Computed values

r2SCAN+rVV10 predicts that the etch step CH3Cl(g) → CH3 (on 1 Sb) + Cl (on 1 Ga) (CH3Cl breaking its C-Cl bond) on bare GaSb(110) slab (1.58 nm² cell) has a zero-point vibrational energy (ZPVE) correction to the barrier height from the adsorbed state of -0.03 eV, a transition-state ZPVE relative to that of the separated reactants of -0.01 eV, a zero-point energy correction to the adsorption energy prior to reaction of 0.02 eV and a ZPE(product) − ZPE(separated reactants) of -0.02 eV.

r2SCAN+rVV10 gives the etch step (*Ge)2(*GeH)Si(OH) + HF(g) + HF(g) → (*Ge)2(*GeH)SiF + HF(g) + H2O(g) (HF replacing OH, with a second HF as the proton's relay) on Si0.5Ge0.5(100), with OH on each dimer's Si and H on its Ge, on alternate sides of the row (at the Si that starts bonded to O at 1.66, Ge at 2.39, Ge at 2.39 and Ge at 2.46 Å, whose 1.66 Å bond breaks, 1.22 nm² cell) (remark: one random arrangement of the alloy) a zero-point vibrational energy (ZPVE) correction to the barrier height from the adsorbed state of -0.04 eV.